DFT results

HSE06 on r²SCAN geometries gives an In atom (neighbours O at 2.03, 2.06, 2.11 and 2.13 Å; nearest metal Zn at 3.09 Å; 7.7 Å from the defect) at an O vacancy holding one H (charge 0; as H on metal; the missing O was bonded to 1 In and 2 Ga; nearest metals Ga at 1.7 Å, Ga at 1.7 Å, Zn at 2.9 Å, In at 3.4 Å and Zn at 3.5 Å) in a-InGaZnO$_{4}$ (cooling rate 270 K/ps) (remark: a learned potential made the glass; this form is never the stable one in HSE06) a local s spin magnetization inside the PAW sphere of 0.003 electrons, a p-electron spin moment of the atom within its PAW sphere of 0.002 electrons and a local d spin magnetization in the PAW sphere of 0.001 electrons.